{"formula": "substitutional Li on the Ru site in amorphous Ru₅₀Zr₅₀", "case": "arithmetic mean over sites", "xc": "r2SCAN", "remark": "this method missed its lab check; a learned potential made the glass; some hops end in hardly any well; sites were chosen for an easy hop of the host's atom", "vacancy-hop activation energy relative to Ru self-diffusion (migration barrier difference minus binding energy) [eV]": -0.33}